Calculated properties

Al3Ni in Pnma, Ni excess of 0.2 at.% by r²SCAN + transition-state theory with r²SCAN vibrations (remark: this method missed its lab check on diffusion in compounds; leaves out a mechanism that could be faster; a lower path may exist) → Arrhenius activation energy at 300 °C of the net-transport (not tracer) diffusivity of Ni (along b) 1.16 eV, log10 of the net-transport (not tracer) diffusivity of Ni in cm²/s at 100 °C (along b) -19.4, log10 of the net-transport (not tracer) diffusivity of Ni in cm²/s at 300 °C (along b) -13.9, log10 of the net-transport (not tracer) diffusivity of Ni in cm²/s at 400 °C (along b) -12.4, prefactor of the net-transport (not tracer) diffusivity of Ni (along b) 0.0002 cm²/s, activation volume of the net-transport (not tracer) diffusivity of Ni (along b) 0.14 atomic volumes